We ran r2SCAN+rVV10 on orthorhombic AsBa2 [Cmc21] and found that its energy separation to the next valence band of the same spin is 0.00 eV.
We ran r2SCAN+U+rVV10 on monoclinic Fe2I8Mn [C2/m] and found that its energy separation to the next valence band of the same spin is 0.01 eV.
We ran r2SCAN+U on tetragonal FeLaO4Ra [I4mm] and found that its energy separation to the next valence band of the same spin is 0.30 eV.
When triclinic BaNiS3Sc [P-1] is calculated with r2SCAN, the energy separation to the next valence band of the same spin is 0.19 eV.
When Li8OsO6 [P-1] is calculated with r2SCAN, the energy separation to the next valence band of the same spin is 0.49 eV.
When monoclinic CaO4PdSc [C2/c] is calculated with r2SCAN, the energy separation to the next valence band of the same spin is 0.45 eV.
We ran r2SCAN+rVV10 on orthorhombic GdKS3Zn [Cmcm] and found that its energy separation to the next valence band of the same spin is 0.00 eV.
When monoclinic CrCsP2S2Se5 [C2] is calculated with r2SCAN+rVV10, the energy separation to the next valence band of the same spin is 0.10 eV.
When Ca2(O2)F5 [Cmmm] is calculated with r2SCAN, the energy separation to the next valence band of the same spin is 0.35 eV and the ΔE to VB top of opposite spin is 0.07 eV.
We ran r2SCAN+rVV10 on Cs3Re2OCl10 [I4/mmm] and found that its energy separation to the next valence band of the same spin is 0.14 eV.
We ran r2SCAN+U on triclinic AgCoF4 [P-1] and found that its energy separation to the next valence band of the same spin is 0.01 eV.
When La3YbO4Se3 [Amm2] is calculated with r2SCAN, the energy separation to the next valence band of the same spin is 0.00 eV.
When monoclinic AgCl3Co [C2/c] is calculated with r2SCAN+U+rVV10, the energy separation to the next valence band of the same spin is 0.01 eV.
We ran r2SCAN on monoclinic Cs4F7Pu [C2/m] and found that its energy separation to the next valence band of the same spin is 0.18 eV.
When rhombohedral CrO24P6Sn2Ti3 [R3] is calculated with r2SCAN+U, the energy separation to the next valence band of the same spin is 2.27 eV and the ΔE to VB top of opposite spin is 2.54 eV.
When triclinic Cl3KTi [P1] is calculated with r2SCAN+U+rVV10, the energy separation to the next valence band of the same spin is 0.03 eV.
We ran r2SCAN on Na2MnSe2S [C2/m] and found that its energy separation to the next valence band of the same spin is 0.00 eV.
When hexagonal FeInLa3S7 [P63] is calculated with r2SCAN, the energy separation to the next valence band of the same spin is 0.79 eV.
When schafarzikite-type NiO4Sb2 is calculated with r2SCAN+U, the energy separation to the next valence band of the same spin is 0.00 eV.
When In2IrO6 [Pnnm] is calculated with r2SCAN, the energy separation to the next valence band of the same spin is 0.00 eV.
We ran r2SCAN+rVV10 on triclinic C22H32CoN2O10 [P1] and found that its energy separation to the next valence band of the same spin is 0.10 eV and its ΔE to VB top of opposite spin is 0.04 eV.
We ran r2SCAN+rVV10 on monoclinic K2NpS4Sn [P2/m] and found that its energy separation to the next valence band of the same spin is 0.44 eV.
When trigonal titanium dibromide (TiBr2) [P-3m1] is calculated with r2SCAN+U+rVV10, the energy separation to the next valence band of the same spin is 0.00 eV.
When monoclinic MgNa2PuS4 [P2/m] is calculated with r2SCAN, the energy separation to the next valence band of the same spin is 0.17 eV.
We ran r2SCAN+U on orthorhombic cobalt tellurite (CoTeO3) [Pnma] and found that its energy separation to the next valence band of the same spin is 0.23 eV.
We ran r2SCAN+U on K2Co(NO2)2Cl2 [P-1] and found that its energy separation to the next valence band of the same spin is 0.58 eV.
We ran r2SCAN+U on monoclinic chromium tantalate (CrTaO4) [P2/c] and found that its energy separation to the next valence band of the same spin is 0.13 eV.
We ran r2SCAN+rVV10 on CsCrSnSe4 [Pm] and found that its energy separation to the next valence band of the same spin is 0.00 eV.
We ran r2SCAN on NaCuMnSe2 [P3m1] and found that its energy separation to the next valence band of the same spin is 0.00 eV.
When monoclinic Au3FeO6 [C2/m] is calculated with r2SCAN+U, the energy separation to the next valence band of the same spin is 0.10 eV.
When LiBa2Fe2N3 [C2/c] is calculated with r2SCAN, the energy separation to the next valence band of the same spin is 0.83 eV.
We ran r2SCAN on hexagonal CKO5Pu [P63/mmc] and found that its energy separation to the next valence band of the same spin is 0.00 eV.